## RuH2(CO)4⁻(g) → RuH(CO)4⁻(g) + H(g)
ωB97M-V//ωB97X-D3(BJ) results
remark: not checked against measurements; far from the other functionals
dissociation energy at 0 K: 0.91 eV

## V_O defect in amorphous In-Zn oxide, In/Zn = 1/3
HSE06 hybrid DFT results
remark: a learned potential made the glass; not checked against measurements
standard deviation over sites of the lowest single-hop barrier (charge +2, the vacancy moves): 0.38 eV

## atomic Si adsorbed on Al-terminated RuAl(100)
rev-vdW-DF2 results
shortest bond from adsorbate Si to surface Al: 2.55 Å
shortest bond from adsorbate Si to surface Ru: 3.00 Å

## transfer of CH3NC(CH3)NCH2 from adsorbed Co(CH3NC(CH3)NCH2)(Me-amd) onto the Co/Si-terminated CoSi(100) surface to leave adsorbed Co(Me-amd), Me-amd: N,N'-dimethylacetamidinate
optB88-vdW//rev-vdW-DF2 results
remark: this method puts whole depositions too far uphill
reaction energy (each species adsorbed separately): -0.03 eV

## gas-phase ion-pair formation e⁻ + GaMeF2 → GaF2⁻ + CH3⁺ + e⁻
ωB97M-V//ωB97X-D3(BJ) results
remark: not checked against measurements
thermochemical threshold energy at 0 K: 10.12 eV

## amorphous Al2O3 with 7.2 OH/nm², reaction O-H* + MoCl5 → O-MoCl4* + HCl at a full inhibitor layer of pyrrole (bound by pyrrole + OH* → C4H4N* + H2O; 2.7 per nm²), 1.11 nm² periodic slab, gas held at 10 Pa
transition-state theory on HSE06-D3(BJ)//r2SCAN+rVV10 results
remark: not checked against measurements; from a constrained structure, not a true saddle; its electronic state is in doubt; one patch of a glass that a learned potential made; the separated products may be too high; the slab has a lower form; the true top may be higher; with estimated vibrations
log10 of the net rate per site in s⁻¹, ignoring competing reactions (250 °C): 4.1
log10 of the net rate per site in s⁻¹, ignoring competing reactions (400 °C): 4.0
log10 of the net rate per site in s⁻¹, ignoring competing reactions (550 °C): 3.2

## reaction Ti(N(CH3)2)2(C2H4)Cl* → Ti(N(CH3)2)2Cl* + C2H4* on Al-terminated Al3Ti(110)
r2SCAN+rVV10//rev-vdW-DF2 results
remark: the same calculation in rev-vdW-DF2 missed its lab check; DFT didn't follow the whole path
activation barrier from the adsorbed reactant: 0.62 eV

## bare Mo(110) surface, surface Mo atom (bonded to 10 Mo, and to F of the adsorbate; level with the adsorbate-free surface's top heavy atom; one of 2 alike) beside intact adsorbed hexafluorobutadiene, surface coverage 0.89 nm⁻²
PBEsol ΔSCF on r2SCAN+rVV10 geometries results
remark: its lab check passed, but had no case like this; at best metastable, as a reacted form is lower
core-level Mo 3d5/2 binding energy (from the Fermi level, calibrated to one measured line): 227.77 eV
core-level Mo 3d5/2 binding-energy shift (relative to the substrate's own line): -0.12 eV

## decomposition of surface-bound Mo(OH) to Mo* and OH* on Si-terminated Mo5Si3 (110)
optB88-vdW//rev-vdW-DF2 results
remark: this method puts whole depositions too far uphill
reaction energy (each species adsorbed separately): 0.67 eV

## V_O with 2 added H near the a-HfO2/a-In3GaZn2O8 interface, depth in a-In3GaZn2O8 = 0.5 Å, relative to interface 1
HSE06 hybrid DFT results
remark: one site in one model; a lower structure may be missing; not checked against measurements
binding energy (positive if bound) relative to 2 free H atoms (charge +2 before and after): 5.69 eV

## CH2N(CH2)NH2 adsorbed on Cu(111)
optB88-vdW//rev-vdW-DF2 results
remark: the same calculation in rev-vdW-DF2 missed its lab check
formation energy (against CH4(g), NH3(g) and H2(g)): 3.90 eV

## amorphous multicomponent oxide with In, Ga and Zn cations in a mole ratio of 3:1:2, Zn atom (bonded to 4 O at 1.96 to 2.04 Å), non-defective cell, melt-quench realization 4
r2SCAN with semicore states results
remark: such values missed their lab check; a learned potential made the glass
quadrupole coupling C_Q of ⁶⁷Zn: 17.3 MHz

## non-crystalline InGaZnO4, Zn atom (bonded to 3 O at 1.87 to 1.91 Å), non-defective cell, melt-quench realization 4
r2SCAN meta-GGA results
remark: such values missed their lab check; a learned potential made the glass
quadrupole coupling C_Q of ⁶⁷Zn: 53.4 MHz
field-gradient asymmetry η: 0.22

## solid Ti(C11H13N3)(NMe2)2 (C11H13N3 has SMILES CN(Cc1ccc[n-]1)Cc1ccc[n-]1), molecular solid, space group P212121, 4 formula units in the primitive cell
rev-vdW-DF2 results
density: 1.268 g/cm³
shortest lattice constant: 9.758 Å
middle lattice constant: 11.540 Å
longest lattice constant: 15.039 Å

## 4H-carborundum in P6_3mc, hexagonal, Ni_{i}, polytype 4H, charge state 0
HSE06 hybrid DFT results
remark: from a small supercell, whose images affect the defect strongly
on-site force constant of Ni (softest direction): 13.5 eV/Å²
on-site force constant of Ni (intermediate direction): 13.7 eV/Å²
on-site force constant of Ni (stiffest direction): 13.7 eV/Å²

## clean monoclinic HfO2(-111), ordered monolayer of the sulfonic acid C10H5F17O3S (R-SO3H → RSO3* + H*, R = 1H,1H,2H,2H-perfluorodecyl, H* on a surface anion), coverage 2.29 molecules nm⁻², 1 per surface cell
r2SCAN+rVV10 on rev-vdW-DF2 geometries results
remark: not checked against measurements
reaction energy per molecule (from the uncoated surface and the gas, negative if favourable): -4.23 eV

## gaseous TiCpMe2⁻, triplet, anion of: (cyclopentadienyl)dimethyltitanium
B2GP-PLYP-D3(BJ)//ωB97X-D3(BJ) results
remark: the singlet is spin-contaminated, so the true gap is probably about twice this
electronic energy of the singlet relative to the triplet: 0.24 eV

## dried amorphous SiO2, with strained, exposed Si and 1.4 free OH per nm², reaction O-H* + Ru(tmm)(CO)3 → O-Ru(CO)3(tmm·H)* (Ru(tmm)(CO)3 = tricarbonyl(trimethylenemethane)ruthenium) at a full inhibitor layer of aniline (bound by aniline → C6H6N* + H*; 1.4 per nm²), less one molecule per cell,, 1.45 nm² cell, gas at 10 Pa
transition-state theory on rev-vdW-DF2//r2SCAN+rVV10 results
remark: not checked against measurements; one patch of a glass that a learned potential made; the slab has a lower form; with estimated vibrations
Arrhenius activation energy of the reaction from the adsorbed state (250 °C): 0.98 eV
log10 of the rate constant of the reaction from the adsorbed state in s⁻¹ (250 °C): 3.1
log10 of the reverse rate constant in s⁻¹ (250 °C): 1.4
log10 of the forward rate per site in s⁻¹, ignoring the reverse reaction (250 °C): -5.9

## CN* on Si-terminated tetragonal WSi2(112), 1.24 nm² of surface per periodic cell
r2SCAN+rVV10//rev-vdW-DF2 results
remark: not checked against measurements; the surface itself rearranges; lies above a mixture of thinner and denser layers in rev-vdW-DF2
mean formation energy per adsorbate (6.4 per nm², against CH4(g), NH3(g) and H2(g)): 2.89 eV
mean formation energy per adsorbate (8.0 per nm², against CH4(g), NH3(g) and H2(g)): 2.97 eV

## CH3C(C)CHC(C)CH2_ads on ruthenium (0001)
RPBE//rev-vdW-DF2 results
remark: the same calculation in rev-vdW-DF2 missed its lab check
formation energy (against CH4(g) and H2(g)): 7.95 eV

## tungsten monocarbide in P-6m2, hexagonal
RPBE on rescaled r2SCAN geometries results
remark: not checked against measurements
bulk ballistic conductance per area at 300 K (along [1-210]): 0.275 ×10¹⁵ S/m²

## the gas-phase dissociation SnOF2 → SnOF + F
ωB97M-V//ωB97X-D3(BJ) results
remark: not checked against measurements
bond dissociation energy at 0 K: 3.58 eV

## the aqueous cleavage of the Si-N bond of Si(NH2)2F-NHSiH3 (a cluster model of silicon nitride) by HF2⁻, 6 further explicit waters, etchant at 1 mol/L, associative path
ωB97M-V/SMD//B3LYP-D4 results
remark: this method missed its lab check
Gibbs energy of the reactant complex relative to the separated reactants (25 °C): 28.7 kJ/mol
Gibbs energy of the first transition state relative to the separated reactants (Si-F forms, 25 °C): 40.3 kJ/mol
Gibbs energy of the first intermediate relative to the separated reactants (adduct, 25 °C): -29.4 kJ/mol
Gibbs energy of the second intermediate relative to the separated reactants (adduct, 25 °C): 18.1 kJ/mol
Gibbs energy of the third transition state relative to the separated reactants (H transfer, 25 °C): 28.2 kJ/mol
Gibbs energy of the third intermediate relative to the separated reactants (adduct, 25 °C): 0.9 kJ/mol

## gaseous Zr(NMe2)2, name: bis(dimethylamido)zirconium
binary-encounter-Bethe (BEB) theory on Hartree-Fock orbitals with an ωB97M-V threshold results
remark: not checked against measurements; its ionization threshold is unsure; Hartree-Fock's electronic state may differ from DFT's; a ground state's spin is unsure; spin-contaminated
peak total electron-impact ionization cross section: 21.1 Å²
electron energy at the peak of the ionization cross section: 70 eV